Computed values

compound; case; functional; remark; ionisation potential from the bulk valence band maximum averaged over the two faces [eV]
substrate-free alpha-Al2O3 film (R-3c corundum) with (0001) orientation and 7 layers of cations; Miller indices refer to a 4.8 × 4.8 × 13.0 Å cell, 2×2 supercell, clean surfaces; one-shot HSE06 on r2SCAN+rVV10 orbitals and geometries; "this method missed its lab check; the k-mesh can miss a band edge"; 7.58
antipolar o-HfO2 (001) film (Pbca, freestanding, 6 cation layers thick); hkl for a 10.0 × 5.2 × 5.0 Å cell, adsorbate-free, in-plane cell optimized, areas quoted as cleaved; r2SCAN+rVV10; "the same calculation in HSE06 missed its lab check; the k-mesh can miss a band edge"; 7.87